MgSc2Zr (space group P4/mmm), Hf_Zr defect, 1 in 8 by PBEsol → density of states within about 0.4 eV of the Fermi level 1.087 states/eV per atom
AgCu2GaS4 (space group I-42m), Sn substituting for Ga, 1 in 4 by HSE06 → density of states within about 0.4 eV of the Fermi level 0.503 states/eV per atom
La2Pd3Ge5 (space group C2/c) by HSE06 → density of states within about 0.4 eV of the Fermi level 0.279 states/eV per atom
SnHf2MoS8 (space group C2/m), V_S^× defect (next to 2 Hf and 1 Mo), 24-atom cell by r²SCAN → density of states within about 0.4 eV of the Fermi level 0.333 states/eV per atom
Mn5Si3-type Y5Si3, Pd_Y defect (8-fold site), 10% Pd by HISS → density of states within about 0.4 eV of the Fermi level 0.359 states/eV per atom
Co2PtCu2Al3 (space group Pmm2) by MGGAC → density of states within about 0.4 eV of the Fermi level 0.423 states/eV per atom
Ba2PdZn4Ge3 (space group C222), Ga_Zn defect (site 1 of 3), 1 in 12 by PBEsol → density of states within about 0.4 eV of the Fermi level 0.287 states/eV per atom
Fe5CoGe6 (space group P2/m), Sn_Ge defect (next to 2 Co and 4 Fe), 1 in 12 by r²SCAN (remark: doubtful: the cells may be in different spin or electronic states, so their differences needn't come from the stated change) → density of states within about 0.4 eV of the Fermi level 0.597 states/eV per atom, spin polarisation near the Fermi level -18.34 %, net spin moment of the cell 25.8 μB, largest spin moment on one atom 2.514 μB